{"formula": "unsupported (011) nanosheet comprising 3 cationic layers of orthorhombic Pbcn-HfO₂", "case": "Miller indices referred to a 4.9 × 5.7 × 5.2 Å cell, clean surface", "xc": "r2SCAN+rVV10", "remark": "not checked against measurements; it may have no barrier to the lower form; only metastable", "cation Bader charge averaged over cation layer 1 (layer 1 at the face with the higher vacuum level) [e]": 2.54, "cation Bader charge averaged over cation layer 2 (layer 1 at the face with the higher vacuum level) [e]": 2.60, "cation Bader charge averaged over cation layer 3 (layer 1 at the face with the higher vacuum level) [e]": 2.50}
{"formula": "indium zinc oxide (amorphous, 1 In per 1 Zn)", "case": "O atom (bonded to 2 In and 2 Zn at 1.96 to 2.19 Å), quenched sample no. 7, free of defects", "xc": "r2SCAN with semicore states", "remark": "such values missed their lab check; a learned potential made the glass", "¹⁷O quadrupole coupling constant (C_Q) [MHz]": -2.41}
{"formula": "reaction Rh(acac)(cod)* → Rh(CH3C(O)CHC(CH2)O)(cod)* + H* on Rh(211)", "case": "acac: acetylacetonate, cod: 1,5-cyclooctadiene", "xc": "rev-vdW-DF2", "remark": "this method missed its lab check", "intrinsic activation energy of the surface step, from the adsorbed reactant [eV]": 0.39, "transition-state energy relative to the gas-phase reactant [eV]": -3.12}
{"formula": "diamond cubic elemental silicon", "sg": "Fd3̄m, no. 227", "case": "Ga(Si)–Zn(Si) center, μ_tot(q = 0) = 1 μB, μ_tot(q = -1) = 0 μB", "xc": "HSE", "remark": "such barriers missed their lab check, and real ones can be far lower", "classical activation energy for electron capture at charge 0, from the CC diagram [eV]": 1.38, "hole capture barrier from Marcus theory (initial charge state -1) [eV]": 0.08}